First-principles data

Calculations on Sr4FeRuO8 (Cmmm, No. 65) with r²SCAN+U yield a single-axis rms displacement u_rms (Sr, 0 K) of 0.040 Å, a single-axis rms displacement u_rms (Fe, 0 K) of 0.038 Å, a single-axis rms displacement u_rms (Ru, 0 K) of 0.029 Å and a single-axis rms displacement u_rms (O, 0 K) of 0.061 Å. With r²SCAN+rVV10, we obtain for CdAlAsSe (R3m, No. 160) (calculated at 300 K) a cubic anharmonic force as a percentage of the harmonic force at classical thermal displacements of 19, a percentage contribution of four-phonon processes to the scattering of heat-carrying phonons of 18 and a percentage contribution of tunneling to thermal conductivity of 0.00. With r²SCAN, we obtain for SrTiSi2O7 (Cmcm, No. 63) a maximum polar-mode LO frequency ωLO of 1304 cm-1. With r²SCAN, we obtain for AgCuPO4 (I-4, No. 82) an average self-force constant of Ag of 68 N/m, an average self-force constant of Cu of 174 N/m, an average self-force constant of P of 904 N/m and an average self-force constant of O of 315 N/m.